Calculated properties

When Mg2Sn2PAs3 [Pm] is calculated with HSE12s (remark: doubtful: it includes the strain energy of another functional's geometry), the energy relative to the C2 order is 41.65 meV/atom.